Computed values

Formula  Space group  Functional  Remark  Result
monoclinic LaAs₂  P2₁/c  HSE06 with spin–orbit coupling  -  carrier concentration n = p in the undoped material at 300 K 1.1e+16 per cm³; carrier concentration n = p in the undoped material at 600 K 1.3e+18 per cm³; carrier concentration n = p in the undoped material at 900 K 8.4e+18 per cm³
Cu2ZnSnSeS3  P1  r2SCAN with spin–orbit coupling  The undoped crystal's own electrons and holes change the coefficient by 10 μV/K or more up to 10¹⁹ per cm³ at 600 K and up to 10¹⁹ at 900 K, and the second set's often at heavier doping and lower temperature too. Those values, of which some even have their sign reversed, hang on the gap, and on giving electrons and holes the same relaxation time. r2SCAN usually makes a gap too narrow. HSE06 gives these bands a gap of 1.16 eV  carrier concentration n = p in the undoped material at 300 K 3.5e+15 per cm³; carrier concentration n = p in the undoped material at 600 K 5.2e+17 per cm³; carrier concentration n = p in the undoped material at 900 K 4.2e+18 per cm³
orthorhombic InAsS₃  Cmc2₁  HSE06 with spin–orbit coupling  -  carrier concentration n = p in the undoped material at 900 K 1.2e+16 per cm³
AlSiS  R-3m  HSE06 with spin–orbit coupling  -  carrier concentration n = p in the undoped material at 900 K 1.5e+16 per cm³
tetragonal HfGeTe  P4/nmm  r2SCAN with spin–orbit coupling  The undoped crystal's own electrons and holes change the coefficient by 10 μV/K or more up to 10²¹ per cm³ at 300 K, up to 10²¹ at 600 K and up to 10²¹ at 900 K, and the second set's often at heavier doping and lower temperature too. Those values, of which some even have their sign reversed, hang on the overlap, and on giving electrons and holes the same relaxation time. r2SCAN can close a real gap. HSE06 gives these bands no gap  carrier concentration n = p in the undoped material at 300 K 8.3e+20 per cm³; carrier concentration n = p in the undoped material at 600 K 8.6e+20 per cm³; carrier concentration n = p in the undoped material at 900 K 9.1e+20 per cm³
hexagonal WH  P6₃/mmc  r2SCAN with spin–orbit coupling  The undoped crystal's own electrons and holes change the coefficient by 10 μV/K or more up to 10²¹ per cm³ at 300 K, up to 10²¹ at 600 K and up to 10²¹ at 900 K, and the second set's often at heavier doping and lower temperature too. Those values hang on the overlap, and on giving electrons and holes the same relaxation time. r2SCAN can close a real gap  carrier concentration n = p in the undoped material at 300 K 4.9e+21 per cm³; carrier concentration n = p in the undoped material at 600 K 5.1e+21 per cm³; carrier concentration n = p in the undoped material at 900 K 5.4e+21 per cm³
Mg2Ga2Se5  P-3m1  HSE06 with spin–orbit coupling  -  carrier concentration n = p in the undoped material at 900 K 1.4e+16 per cm³
hexagonal Rb₃As  P6₃/mmc  HSE06 with spin–orbit coupling  -  carrier concentration n = p in the undoped material at 300 K 1.2e+16 per cm³; carrier concentration n = p in the undoped material at 600 K 1.7e+18 per cm³; carrier concentration n = p in the undoped material at 900 K 1e+19 per cm³
monoclinic Sn₃TeSeS  P2₁/m  HSE06 with spin–orbit coupling  -  carrier concentration n = p in the undoped material at 300 K 2.4e+14 per cm³; carrier concentration n = p in the undoped material at 600 K 1.5e+17 per cm³; carrier concentration n = p in the undoped material at 900 K 1.8e+18 per cm³
TiCoAs  Pnma  r2SCAN with spin–orbit coupling  The undoped crystal's own electrons and holes change the coefficient by 10 μV/K or more up to 10²¹ per cm³ at 300 K, up to 10²¹ at 600 K and up to 10²¹ at 900 K, and the second set's often at heavier doping and lower temperature too. Those values, of which some even have their sign reversed, hang on the overlap, and on giving electrons and holes the same relaxation time. r2SCAN can close a real gap. HSE06 gives these bands no gap  carrier concentration n = p in the undoped material at 300 K 2.6e+20 per cm³; carrier concentration n = p in the undoped material at 600 K 5.6e+20 per cm³; carrier concentration n = p in the undoped material at 900 K 1e+21 per cm³
Li3As  P63/mmc  HSE06 with spin–orbit coupling  -  carrier concentration n = p in the undoped material at 600 K 9.9e+14 per cm³; carrier concentration n = p in the undoped material at 900 K 6.6e+16 per cm³
Cu3NbTe3S  R3m  HSE06 with spin–orbit coupling  -  carrier concentration n = p in the undoped material at 900 K 2.1e+16 per cm³
CsNdTe2  R-3m  HSE06  -  carrier concentration n = p in the undoped material at 900 K 1e+15 per cm³
tetragonal B₂AsP  I4̄2d  r2SCAN with spin–orbit coupling  -  carrier concentration n = p in the undoped material at 600 K 1.4e+14 per cm³; carrier concentration n = p in the undoped material at 900 K 2.2e+16 per cm³
Cu2InGaSe4  I-4  HSE06 with spin–orbit coupling  -  carrier concentration n = p in the undoped material at 600 K 7.4e+14 per cm³; carrier concentration n = p in the undoped material at 900 K 4.3e+16 per cm³
monoclinic Pd₂GeO₆  C2/m  r2SCAN with spin–orbit coupling  -  carrier concentration n = p in the undoped material at 900 K 3.4e+16 per cm³
monoclinic HgAg₂GeTeSe₃  Cm  r2SCAN with spin–orbit coupling  The undoped crystal's own electrons and holes change the coefficient by 10 μV/K or more up to 10¹⁹ per cm³ at 300 K, up to 10²⁰ at 600 K and up to 10²⁰ at 900 K, and the second set's often at heavier doping and lower temperature too. Those values, of which some even have their sign reversed, hang on the gap, and on giving electrons and holes the same relaxation time. r2SCAN usually makes a gap too narrow. HSE06 gives these bands a gap of 0.35 eV  carrier concentration n = p in the undoped material at 300 K 1.5e+18 per cm³; carrier concentration n = p in the undoped material at 600 K 7.1e+18 per cm³; carrier concentration n = p in the undoped material at 900 K 1.9e+19 per cm³
rhombohedral Cu₃K₃As₂  R3̄m  r2SCAN with spin–orbit coupling  The undoped crystal's own electrons and holes change the coefficient by 10 μV/K or more up to 10¹⁸ per cm³ at 900 K, and the second set's often at heavier doping and lower temperature too. Those values hang on the gap, and on giving electrons and holes the same relaxation time. r2SCAN usually makes a gap too narrow. HSE06 gives these bands a gap of 2.04 eV  carrier concentration n = p in the undoped material at 900 K 4.2e+16 per cm³
rhombohedral DyTlSe₂  R3̄m  r2SCAN with spin–orbit coupling  -  carrier concentration n = p in the undoped material at 900 K 1.8e+16 per cm³
monoclinic RhTeCl  C2/m  HSE06 with spin–orbit coupling  -  carrier concentration n = p in the undoped material at 900 K 1.7e+16 per cm³
hexagonal Al₃LuC₃  P6₃/mmc  HSE06 with spin–orbit coupling  -  carrier concentration n = p in the undoped material at 600 K 4.6e+16 per cm³; carrier concentration n = p in the undoped material at 900 K 8.7e+17 per cm³
monoclinic SnCdCu₂Se₃S  Cm  HSE06 with spin–orbit coupling  -  carrier concentration n = p in the undoped material at 600 K 1.4e+16 per cm³; carrier concentration n = p in the undoped material at 900 K 3.1e+17 per cm³
stannite-type SnCdCu₂Te₄  -  HSE06 with spin–orbit coupling  -  carrier concentration n = p in the undoped material at 300 K 3.5e+14 per cm³; carrier concentration n = p in the undoped material at 600 K 1.7e+17 per cm³; carrier concentration n = p in the undoped material at 900 K 1.8e+18 per cm³
tetragonal ZrMgN₂  I4₁/amd  r2SCAN with spin–orbit coupling  The undoped crystal's own electrons and holes change the coefficient by 10 μV/K or more up to 10¹⁸ per cm³ at 900 K, and the second set's often at heavier doping and lower temperature too. Those values hang on the gap, and on giving electrons and holes the same relaxation time. r2SCAN usually makes a gap too narrow. HSE06 gives these bands a gap of 1.57 eV  carrier concentration n = p in the undoped material at 600 K 2.9e+15 per cm³; carrier concentration n = p in the undoped material at 900 K 1.4e+17 per cm³
monoclinic MoO₂Br₂  Cc  HSE06 with spin–orbit coupling  -  carrier concentration n = p in the undoped material at 900 K 1.5e+15 per cm³
orthorhombic GaKH₂  Cmcm  r2SCAN with spin–orbit coupling  -  carrier concentration n = p in the undoped material at 900 K 1e+16 per cm³
tetragonal TaIrO₄  I4₁md  r2SCAN with spin–orbit coupling  The undoped crystal's own electrons and holes change the coefficient by 10 μV/K or more up to 10¹⁸ per cm³ at 900 K, and the second set's often at heavier doping and lower temperature too. Those values hang on the gap, and on giving electrons and holes the same relaxation time. r2SCAN usually makes a gap too narrow. HSE06 gives these bands a gap of 2.34 eV  carrier concentration n = p in the undoped material at 600 K 2.2e+15 per cm³; carrier concentration n = p in the undoped material at 900 K 2.6e+17 per cm³
monoclinic CdBiSe₂I  C2/m  r2SCAN with spin–orbit coupling  The undoped crystal's own electrons and holes change the coefficient by 10 μV/K or more up to 10¹⁸ per cm³ at 900 K, and the second set's often at heavier doping and lower temperature too. Those values hang on the gap, and on giving electrons and holes the same relaxation time. r2SCAN usually makes a gap too narrow. HSE06 gives these bands a gap of 1.58 eV  carrier concentration n = p in the undoped material at 600 K 7.4e+14 per cm³; carrier concentration n = p in the undoped material at 900 K 1e+17 per cm³
monoclinic Ba₂Sb₂O₂Se₃  C2/m  HSE06 with spin–orbit coupling  -  carrier concentration n = p in the undoped material at 900 K 2.4e+16 per cm³
Sr2SnSe3  Immm  HSE06 with spin–orbit coupling  -  carrier concentration n = p in the undoped material at 900 K 2.8e+15 per cm³
orthorhombic MgCa₂As₂  Cmc2₁  HSE06 with spin–orbit coupling  -  carrier concentration n = p in the undoped material at 900 K 7.3e+14 per cm³
Ag3PSe4  I-42m  r2SCAN with spin–orbit coupling  The undoped crystal's own electrons and holes change the coefficient by 10 μV/K or more up to 10¹⁸ per cm³ at 600 K and up to 10¹⁹ at 900 K, and the second set's often at heavier doping and lower temperature too. Those values, of which some even have their sign reversed, hang on the gap, and on giving electrons and holes the same relaxation time. r2SCAN usually makes a gap too narrow. HSE06 gives these bands a gap of 1.29 eV  carrier concentration n = p in the undoped material at 600 K 7.4e+16 per cm³; carrier concentration n = p in the undoped material at 900 K 1.3e+18 per cm³